Computed values

[r2SCAN+rVV10] Pd₂Se₃Tl [P3̄m1, #164]: ρ = 8.04 g/cm³, formation energy with respect to competing phases = -49 meV per atom, cohesive energy of the solid = 3.67 eV/atom
[DFT-r2SCAN] HoNbB4 [P6/mmm]: ρ = 8.09 g/cm³, formation energy with respect to competing phases = -91 meV per atom, electronic DOS g(E_F) = 0.16 per eV per atom
[DD-RSH-CAM] CMgN₂ [R3̄m, #166]: bandgap calculated with the DD-RSH-CAM functional = 6.82 eV
[DFT-r2SCAN] Mg9In [P-6m2]: V/N = 23 Å3/atom
[DFT-r2SCAN] B₉₀LuTa₄₄ [C2/m, #12], NM calculation: V/N = 9 Å3/atom
[HSE06+D3] HgI₃Li [Cmc2₁, #36]: calculated E_g (direct) = 2.69 eV, calculated band gap in the presence of spin-orbit coupling = 2.36 eV, ρ = 5.98 g/cm³, formation energy with respect to competing phases = 9 meV per atom
[DFT-r2SCAN] Dy₃GaSe₂ [Immm, #71], neutral Se-site vacancy (remark: 4f moments left out): change in net magnetic moment per vacancy = 0.00 Bohr magnetons
[DFT-HSE06] AgZnGaS3 [Cm]: calculated energy gap = 1.9 eV
[DFT-r2SCAN] MgCoNi [Cmcm]: V/N = 13 Å3/atom
[DFT-r2SCAN] Ga₃GeV₁₂ [Pmmm, #47], (103) facet: surface energy per unit area = 2.3 J/m^2
[DFT-HSE06] BiInSe [Pnma]: calculated E_g (direct) = 1.14 eV, calculated band gap in the presence of spin-orbit coupling = 0.47 eV
[the study of adsorption in HSE06+D4 (starting from r2SCAN's structures)] BeN₂Ti₄ [Cmcm, #63], (130) facet: HSE06+D4 adsorption energy of chlorine = -2.96 eV
[DFT-HSE06] LuTa7O19 [P-6c2]: magnetic moment per atom = 0.0 Bohr magnetons per atom
[DFT-r2SCAN] Ga8Sb7N [F-43m]: modulus of rigidity = 25 GPa, Young's modulus (Y) = 66 GPa
[DFT-HSE06] FeIrO4 [I41md]: calculated energy gap = 0.6 eV
[r2SCAN+rVV10] Ag₂MgSe₄Si [I4̄2m, #121]: modulus of rigidity = 14 GPa, Young's modulus (Y) = 38 GPa
[RPBE] As₄GeZn₂ [Pnma, #62], (001) facet: DFT (RPBE) adsorption energy for O* = 0.92 eV, DFT-RPBE CO adsorption energy = -0.02 eV, O adsorption energy minus CO adsorption energy (RPBE) = 0.94 eV
[r2SCAN+rVV10] Ag₂Ba₂Se₃ [R3̄m, #166]: calculated energy gap = 1.6 eV
[DFT-r2SCAN] La4AgTe3 [P2/c]: incompressibility = 54 GPa
[DFT-HSE06] Mo₃O₁₂Sc₂ [Pbcn, #60]: calculated E_g (direct) = 5.25 eV
[r2SCAN+rVV10] K₂P₃ [Fmmm, #69]: ρ = 2.04 g/cm³, formation energy with respect to competing phases = -34 meV per atom, cohesive energy of the solid = 3.07 eV/atom
[DFT-r2SCAN] Al₄InNi₅ [P4/mmm, #123], (001) facet, NM calculation: surface energy per unit area = 1.5 J/m^2
[r2SCAN, against HSE06's band edges] Bi₁₄Mo₅O₃₆ [C2, #5], Ga interstitial defect: trap depth of the deepest defect level, relative to the nearest band edge = 1.14 eV
[r2SCAN+rVV10] SbSc₃Te₂ [R3̄m, #166]: mean surface energy of the equilibrium morphology = 0.879 J/m^2, percentage area of the main crystallographic form in the equilibrium habit = 46 %, degree of flatness of the equilibrium particle shape = 1, elongation of the equilibrium crystal shape = 1.13, sphericity Ψ of the equilibrium particle shape = 0.92, formation energy E_f of 5 nm NPs = -1.131 eV/atom